First-principles data

* A15 Ti3Au, silicon on the gold site, 1 in 8: DFT (PBEsol) density of states within about 0.4 eV of the Fermi level 1.047 states/eV per atom
* Ti2MoAl5 in No. 123, hafnium on the titanium site (site 2 of 2), 1 in 8: HSE06 hybrid DFT density of states within about 0.4 eV of the Fermi level 0.396 states/eV per atom
* Ti4N3 in No. 65, tin on the titanium site (5-fold site), 1 in 16: HSE06 hybrid DFT density of states within about 0.4 eV of the Fermi level 0.375 states/eV per atom
* pyrite-type PdSe2: DFT-LDA density of states within about 0.4 eV of the Fermi level 0.598 states/eV per atom